Computed values

Task: estimate the rev-vdW-DF2 result for HF surface species on a Ni2Al3(10-11) slab with aluminum termination.
Answer: adsorption-induced change in zero-point energy 0.01 eV, net Bader charge of the adsorbate -0.21 e, work-function difference between the surface with and without the adsorbate, one adsorbate per 1.21 nm² 0.02 eV and maximum harmonic vibrational wavenumber of the adsorbate 2847 cm^-1

Task: estimate the rev-vdW-DF2 result for ZrF4/D0_23-ZrAl3(110) (Al-terminated).
Answer: adsorption-induced change in zero-point energy 0.02 eV, net Bader charge of the adsorbate -1.85 e, work-function difference between the surface with and without the adsorbate, one adsorbate per 1.47 nm² -0.03 eV and maximum harmonic vibrational wavenumber of the adsorbate 433 cm^-1